DFT results

a free-standing (100)-cut slab of CaF₂-type CeO2 (Fm-3m) containing 4 cation planes (clean slab) was studied in HSE06 on r2SCAN+rVV10 geometries (remark: not checked against measurements; the k-mesh can miss a band edge), where its electron affinity (from the bulk band edge, mean of both faces) equals 4.75 eV. Within one-shot HSE06 on r2SCAN+rVV10 orbitals and geometries, a free-standing (100) film of 6 cation layers cut from antipolar orthorhombic (Pbca) Hf0.5Zr0.5O2 (indexed on a 10.0 × 5.2 × 5.1 Å cell, Hf and Zr in alternate planes, with 1 × (3 O replaced by 2 N) on each face per 27 Å² cell) (remark: not checked against measurements; the k-mesh can miss a band edge) is found to have an electron affinity (from the bulk band edge, face with the higher vacuum level) of 2.55 eV and an electron affinity (from the bulk band edge, face with the lower vacuum level) of 1.20 eV. a free-standing (-111) film of 5 cation layers cut from monoclinic (P21/c) HfO2 (with 1 HF taken up on each face per 44 Å² cell) was studied in one-shot HSE06 on r2SCAN+rVV10 orbitals and geometries (remark: not checked against measurements; sensitive to the arrangement of H; the k-mesh can miss a band edge), where its electron affinity (from the bulk band edge, mean of both faces) equals 1.87 eV. the 8-cation-layer unsupported (100) slab of anatase TiO2 (space group I41/amd) ((2×1) cell, peroxide-type oxygen coverage of 3 added O per 72 Å² on each side) was studied in one-shot HSE06 on r2SCAN+rVV10 orbitals and geometries (remark: not checked against measurements; one-shot gaps come out too wide in this compound; the k-mesh can miss a band edge), where its electron affinity (mean of both faces) equals 4.00 eV and its theoretical band gap (counting any surface states) equals 3.52 eV.